DFT results

Task: estimate the HSE06@PBE result for InAlO3 (R32, no. 155).
Answer: theoretical lowest direct bandgap 4.205 eV